Simulation summary

Within DFT-r2SCAN, interstitial Ru in 4H-SiC in P63mc (4H polytype, charge +2) (remark: such values missed their lab check) is found to have an average initial-state C 1s core-level shift (CLS, binding-energy scale) from pristine bulk for 3 atoms in the shell 2.2 Å from the defect center, lower in value of the shell's 2 environments of 1.53 eV and an initial-state ΔEB(C 1s) w.r.t. perfect crystal (avg. of 3 atoms at r = 2.2 Å from defect center, higher-valued of 2 site types at this r) of 1.74 eV.
Ge on C's site next to O on C's site in C in Fd-3m (charge -2) was studied in DFT-r2SCAN (remark: such values missed their lab check), where its average initial-state C 1s core-level shift (CLS, binding-energy scale) from pristine bulk for 2 atoms in the shell 2.8 Å from the defect center, lower in value of the shell's 2 environments equals -1.97 eV, its initial-state ΔEB(C 1s) w.r.t. perfect crystal (avg. of 3 atoms at r = 2.8 Å from defect center, higher-valued of 2 site types at this r) equals -1.67 eV, its initial-state chemical shift of the carbon 1s binding energy for one atom 3.1 Å from the centre of the defect, referenced to the perfect lattice equals -1.62 eV and its C 1s core-electron binding energy shift ΔCEBE referenced to defect-free bulk (initial-state model, mean of 2 atoms at a distance of 3.2 Å from the defect centre) equals -1.27 eV.